First-principles data

Compound  Space group  System  Functional  Remark  Result
isolated Co adatom on one Mo layer pseudomorphic with Ru(0001)  -  -  r²SCAN+rVV10  functionals disagree on its spin; the added element's arrangement is assumed  closest Mo separation at the energetically most favourable adsorption site 2.45 Å; adatom height at the lowest-energy site, relative to the outermost atom of the clean surface 1.87 Å; Bader charge at the most stable site -0.17 e; unsigned Hirshfeld spin moment of the adatom in its ground-state adsorption site 2.03 μ_B
a free-standing (110) film of 10 cation layers cut from rock salt (Fm-3m) MgO  -  bare  r²SCAN+rVV10  not checked against measurements  surface stress along the 2.96 Å cell edge (tensile positive) -4.73 N/m; surface stress τ transverse to the 2.96 Å unit-cell edge (τ > 0 tensile) 6.98 N/m; abs. shear surface stress (along the 2.96 Å cell axis) 0.00 N/m
GaAl7N8  Cm  interstitial Na, an ordered alloy  HSE06  this charge state isn't settled  nearest-neighbour distance dNN of Na (neighbour: N), charge -1 2.21 Å
gas-phase reaction In(SiMe3)Cl2 → InCl2 + SiMe3  -  -  a collision-limit estimate on ωB97M(2)//PBE0-D3(BJ)  not checked against measurements  log10 k∞ (s⁻¹), upper bound, 200 °C -12.7; log10 k∞ (s⁻¹), upper bound, 300 °C -7.3; log10 k∞ (s⁻¹), upper bound, 400 °C -3.5
Si(111), with one H on each top Si atom, after replacing 5.2 H per nm² by Cl  -  removal of one surface atom as SiCl2(g), 1.15 nm² cell  RPBE//r²SCAN+rVV10  not checked against measurements; an upper bound  E_rem, lowest value among the sites found, any ligands sourced from the surface 4.41 eV
amorphous In-Ga-Zn oxide (In:Ga:Zn = 1:2:1)  -  Zn atom (bonded to 4 O at 1.92 to 2.08 Å), defect-free, quenched sample 4  r2SCAN  such values missed their lab check; a learned potential made the glass  C_Q (e²qQ/h) of ⁶⁷Zn -15.6 MHz; asymmetry ηQ of the quadrupole coupling tensor 0.71
transition state in the aqueous cleavage of the Ti-N bond of Ti(OOH)(OH)2-NHTi(OH)3 (a cluster model of titanium nitride in peroxide) by acid hydrolysis with H3O⁺  -  3 further explicit waters, etchant at 1 mol/L, hydrolysis; at this point: Ti-N breaks  ωB97M-V/SMD//B3LYP-D4  -  Wiberg bond index of the Ti–N bond to the leaving group 0.08; charge of the central Ti in Knizia's intrinsic atomic orbital scheme 1.49 e; IAO charge on the leaving N -0.88 e
reaction Co(tmeda)* → Co* + tmeda* on Co(0001)  -  tmeda: tetramethylethylenediamine  RPBE//rev-vdW-DF2  this method puts whole depositions too far uphill  reaction energy with each species adsorbed separately 1.38 eV
gas-phase protolysis IrCp(CO)2 + CH3OH → Ir(CH3O)(CO)2 + CpH  -  -  ωB97X-D3(BJ)  -  length of the first reactant's iridium–carbon bond undergoing reaction 2.24 Å; Ir–C Mayer bond order in the first reactant (reacting bond) 1.81; Hirshfeld partial charge on the Ir atom of the first reactant 0.04 e; H–O bond length (reacting bond, second reactant) 0.96 Å; H–O Mayer bond order in the second reactant (reacting bond) 0.98
β-SiC  -  point defect B_Si, 3C polytype, charge 0, spin 1/2, about C3v symmetry, nucleus: B with 3 C at 1.65 to 1.66 Å, part of the defect, 2.42 Å from the atom with the most spin  HSE06  -  ¹¹B nuclear quadrupole coupling eQV_zz/h 3.84 MHz; asymmetry of the EFG tensor 0.00; net spin within the atom's Voronoi cell 0.029 electrons; p-orbital spin population in the atom's PAW sphere 0.004 electrons
surface reaction CCHCHCC_ads → CHCHC_ads + C2_ads on RuAl(100), Al termination  -  -  rev-vdW-DF2  not checked against measurements  reaction energy with each species adsorbed separately 0.59 eV
monoclinic HfO2  #14  H_i-H_i pair, energetically preferred configuration in each charge state  HSE06  the pair may not be bound; not checked against measurements  CTL (+2/0) referenced to the valence band edge, cell volume changed hydrostatically by -1.5% 3.489 eV; CTL (+2/0) referenced to the valence band edge, cell volume changed hydrostatically by +1.5% 3.462 eV; ε(+2/0) − E_VBM at -2% biaxial (001) strain 3.499 eV; (+2/0) charge transition level above the VBM at -1% strain under uniaxial stress along [100] 3.486 eV; (+2/0) charge transition level above the VBM at +1% strain under uniaxial stress along [100] 3.441 eV
Gd,Ge-codoped m-Hf0.5Zr0.5O2 (P21/c), 12.5% Gd and 6.25% Ge per cation site, compensating V_O on 3.12% of O sites  -  fully relaxed, single Hf13Zr13Gd4Ge2O62 SQS  r2SCAN  the cell is held, and may deform if free  mean static k value at fixed strain 18.7; smallest principal component of the clamped static dielectric tensor 16.1; intermediate principal static dielectric constant at constant strain 19.3; largest principal low-frequency dielectric constant, clamped (fixed strain) 20.8
one F atom replacing one O atom in amorphous In-Ga-Zn oxide (In:Ga:Zn atomic ratio 2:1:1)  -  parent site O, CN = 3: Ga (1.87 Å), In (2.05 Å), In (2.14 Å)  r2SCAN  a learned potential made the glass; not checked against measurements; one site in one model; includes a lasting rearrangement of the glass  transition level ε(-/+) measured down from the CBM -0.61 eV
the reaction Sc(Cp)* → Sc(cyclo[CCHCHCHCH])* + H* on Al/Sc-terminated Al3Sc(111) precovered with 13.8 Al per nm²  -  1.16 nm² cell  r²SCAN+rVV10//rev-vdW-DF2  the same calculation in rev-vdW-DF2 missed its lab check on clean surfaces' barriers  forward activation barrier from the adsorbed reactant 1.71 eV; change in apparent activation energy relative to the clean surface, both measured from the gas phase 0.83 eV
surface reaction Ta(CH3O)2(NH)* → Ta(CH3O)(NH)* + CH3O* on the N termination of ε-phase TaN(10-11)  -  -  rev-vdW-DF2  this method missed its lab check; an earlier saddle may be higher  forward activation barrier from the adsorbed reactant 1.19 eV